Simulation summary

compound, symmetry, method, result
Sr2Ni5Si4, C2/m, r²SCAN, states at the Fermi level per eV per atom of its element (Sr 4d) 0.37; states at the Fermi level per eV per atom of its element (Ni 3d) 0.49; states at the Fermi level per eV per atom of its element (Si 3p) 0.39
CaTiIr2Si, I-4m2, r²SCAN, colour CIELAB (L*) 71; colour CIELAB (a*) -2; colour CIELAB (b*) -7; colour CIELAB (C*) 7